Computed values

Within GGA-PBEsol, orthorhombic Fe2PtNi5 (Pbam) is found to have a volume of 11 Å³/atom.